Calculated properties

[MACE-MPA-0 (machine-learned potential)] rhombohedral Pb2Si3C3Sn2 (No. 160): average volume per atom = 20.6 Å³/atom